First-principles data

Calculations on the reaction O-H* + SiMe4 → O-SiMe3* + CH4 (first ligand exchange) on α-cristobalite SiO2(101) with a single-silanol surface concentration of 4.9 × 10¹⁴ cm⁻² (simulation cell of area 1.63 nm²) with r²SCAN+rVV10 yield an E_HOMO − E_vac of the slab before the reaction step of -8.31 eV, a vacuum-aligned lowest empty level of the slab before the surface reaction of -1.60 eV and an outward dipole moment of the cell at the transition state relative to the unreacted surface of 0.71 e Å.